Simulation summary

According to GGA-PBEsol, MnIrP (P-62m) has an elastic constant C13 of 157.3 GPa, an elastic constant C33 of 296.3 GPa, an elastic constant C44 of 83.32 GPa, a largest spin moment on one atom of 3.039 μB, a Poisson's ratio (Hill average) of 0.348 and a longitudinal speed of sound in a polycrystal of 5.322 km/s. According to GGA-PBEsol, Ta2Si (ditantalum silicide) (I4/mmm) has an elastic constant C13 of 129.0 GPa, an elastic constant C33 of 420.0 GPa, an elastic constant C44 of 84.93 GPa, a Poisson's ratio (Hill average) of 0.295, a longitudinal speed of sound in a polycrystal of 5.044 km/s and a transverse speed of sound in a polycrystal of 2.719 km/s. At the r²SCAN+D3(BJ) level, AlPSiS (P3m1) shows an elastic constant C13 of 11.02 GPa, an elastic constant C33 of 31.06 GPa, an elastic constant C44 of 7.70 GPa and a Poisson's ratio (Hill average) of 0.243. At the r²SCAN level, Cu3AgAl4O8 (R-3m) shows an elastic constant C13 of 85.74 GPa, an elastic constant C33 of 573.3 GPa, an elastic constant C44 of 35.92 GPa, a Poisson's ratio (Hill average) of 0.305, a longitudinal speed of sound in a polycrystal of 7.340 km/s and a transverse speed of sound in a polycrystal of 3.885 km/s. According to HSE12s, MgAg2ZrSe4 (I-4) (on the lattice of MgAg2TiSe4) has an elastic constant C13 of 54.97 GPa, an elastic constant C33 of 62.39 GPa, an elastic constant C44 of 10.31 GPa, a Poisson's ratio (Hill average) of 0.433, a longitudinal speed of sound in a polycrystal of 3.691 km/s and a transverse speed of sound in a polycrystal of 1.266 km/s. According to r²SCAN+rVV10, Pb3CdTe4 (R-3m) has an elastic constant C13 of 37.18 GPa, an elastic constant C33 of 67.45 GPa, an elastic constant C44 of 23.84 GPa, a Poisson's ratio (Hill average) of 0.321, a longitudinal speed of sound in a polycrystal of 3.034 km/s and a transverse speed of sound in a polycrystal of 1.557 km/s. According to r²SCAN, Gd2Li2In (P4/mbm) has an elastic constant C13 of 29.07 GPa, an elastic constant C33 of 56.55 GPa, an elastic constant C44 of 28.43 GPa, a largest spin moment on one atom of 7.587 μB and a Poisson's ratio (Hill average) of 0.355. At the r²SCAN level, MnCo7 (P-6m2) (remark: doubtful) shows an elastic constant C13 of 105.9 GPa and an elastic constant C33 of 350.6 GPa. At the HSE level, FePtAl2 (P4/mmm) shows an elastic constant C13 of 131.8 GPa, an elastic constant C33 of 381.8 GPa, an elastic constant C44 of 127.3 GPa, a Poisson's ratio (Hill average) of 0.283, a longitudinal speed of sound in a polycrystal of 5.880 km/s and a transverse speed of sound in a polycrystal of 3.235 km/s. At the GGA-PBEsol level, ordered Mo0.5W0.5C (P-6m2) (on the lattice of NbMoC2) shows an elastic constant C13 of 133.9 GPa, an elastic constant C33 of 837.8 GPa, an elastic constant C44 of 257.7 GPa, a Poisson's ratio (Hill average) of 0.193, a longitudinal speed of sound in a polycrystal of 7.415 km/s and a transverse speed of sound in a polycrystal of 4.574 km/s. At the GGA-PBEsol level, Pt4Mn3Fe (I4/mmm) (remark: not the ground state) shows an elastic constant C13 of 166.4 GPa, an elastic constant C33 of 277.7 GPa, an elastic constant C44 of 106.8 GPa, a largest spin moment on one atom of 3.607 μB, a Poisson's ratio (Hill average) of 0.312 and a longitudinal speed of sound in a polycrystal of 4.244 km/s. According to GGA-PBEsol, CoPt2Pd2 (I4/mmm) has an elastic constant C13 of 187.8 GPa, an elastic constant C33 of 312.4 GPa, an elastic constant C44 of 109.9 GPa, a largest spin moment on one atom of 1.960 μB, a magnetocrystalline anisotropy (positive for an easy axis) of 0.691 meV/atom and a magnetocrystalline anisotropy per volume (positive for an easy axis) of 7.923 MJ/m³. According to vdW-DF-C09, SrLiAs (P63/mmc) has an elastic constant C13 of 23.65 GPa, an elastic constant C33 of 66.25 GPa, an elastic constant C44 of 39.93 GPa, a Poisson's ratio (Hill average) of 0.168, a longitudinal speed of sound in a polycrystal of 4.845 km/s and a transverse speed of sound in a polycrystal of 3.061 km/s. At the r²SCAN+D3(BJ) level, MgBi2Te4 (R-3m) shows an elastic constant C13 of 19.80 GPa, an elastic constant C33 of 39.22 GPa, an elastic constant C44 of 19.32 GPa and a Poisson's ratio (Hill average) of 0.252. At the r²SCAN level, MgZn4S3Se2 (R3m) shows an elastic constant C13 of 40.65 GPa, an elastic constant C33 of 125.7 GPa, an elastic constant C44 of 25.02 GPa, a Poisson's ratio (Hill average) of 0.312, a longitudinal speed of sound in a polycrystal of 5.079 km/s and a transverse speed of sound in a polycrystal of 2.656 km/s. At the GGA-PBEsol level, LiZn2AlO4 (I-42m) shows an elastic constant C13 of 109.7 GPa, an elastic constant C33 of 158.3 GPa, an elastic constant C44 of 77.66 GPa, a Poisson's ratio (Hill average) of 0.329, a longitudinal speed of sound in a polycrystal of 6.524 km/s and a transverse speed of sound in a polycrystal of 3.297 km/s.